| compound | space group | system | method | remark | result |
|---|---|---|---|---|---|
| orthorhombic Ag<sub>2</sub>PbGeTe<sub>4</sub> | Ama2, #40 | - | r²SCAN | doubtful | harmonic mean of the directional hole effective masses 0.318 m_e |
| trigonal SSeTeZn3 | P3m1 | - | PBEsol | - | harmonic mean of the directional hole effective masses 0.208 m_e; Hill shear modulus 27.88 GPa; VRH-averaged elastic modulus E 72.71 GPa; C11 104.3 GPa; C12 41.07 GPa |
| triclinic Na<sub>2</sub>ZnSnO<sub>4</sub> | P1, #1 | - | LDA | doubtful | harmonic mean of the directional hole effective masses 1.889 m_e |
| Ba2ZrTiO6 | P4/mmm | +2% biaxial strain in the (001) plane | PW91 | doubtful | harmonic mean of the directional hole effective masses 1.308 m_e |
| rhombohedral LaYAl<sub>2</sub>O<sub>6</sub> | R32, #155 | +3.6% [11-20] uniaxial strain | LDA | doubtful: the cells may differ in a second way, such as a distortion that only some of them made, so their differences needn't come from the stated change | harmonic mean of the directional hole effective masses 1.052 m_e |
| Ge2SSe | - | sheet | LDA | - | harmonic mean of the directional hole effective masses 0.317 m_e |
| cubic boron antimonide | F-43m, #216 | - | r2SCAN+rVV10 | - | harmonic mean of the directional hole effective masses 0.194 m_e |
| rhombohedral aluminum oxide | R3m, #160 | -2.4% [0001] uniaxial strain | PBEsol | - | harmonic mean of the directional hole effective masses 0.779 m_e; E(ε) − E(0) 6.318 meV/atom; tension-positive uniaxial stress -9.126 GPa |
| Sr2CaHf2O7 | I4mm | on the lattice of Sr2CaTi2O7 | PBE+U | - | harmonic mean of the directional hole effective masses 1.293 m_e |
| thortveitite-type indium disilicate | - | +2.4% [100] uniaxial strain | PBE+D3 | doubtful | harmonic mean of the directional hole effective masses 2.498 m_e |
| trigonal Sn<sub>2</sub>SSe<sub>3</sub> | P-3m1, #164 | +2% uniaxial deformation along [1-100], cell otherwise fixed | PBE+D3(BJ) | - | harmonic mean of the directional hole effective masses 0.593 m_e; E(ε) − E(0) 3.150 meV/atom; tension-positive uniaxial stress 2.035 GPa |
| rhombohedral Y<sub>6</sub>ScAlN<sub>8</sub> | R-3m, #166 | - | r²SCAN | - | harmonic mean of the directional hole effective masses 0.426 m_e |
| trigonal Zn<sub>8</sub>S<sub>5</sub>Se<sub>3</sub> | P3m1, #156 | - | GLLB-SC | - | harmonic mean of the directional hole effective masses 0.459 m_e |
| orthorhombic lithium indium selenide | Pna2<sub>1</sub>, #33 | - | PBEsol | - | harmonic mean of the directional hole effective masses 0.590 m_e |
| orthorhombic germanium diselenide | Ibam, #72 | - | r2SCAN+rVV10 | doubtful | harmonic mean of the directional hole effective masses 1.412 m_e |
| orthorhombic WMo<sub>3</sub>S<sub>8</sub> | Imm2, #44 | (010) plane strained biaxially by +1.5% | GFN1-xTB (tight binding) | - | harmonic mean of the directional hole effective masses 1.188 m_e |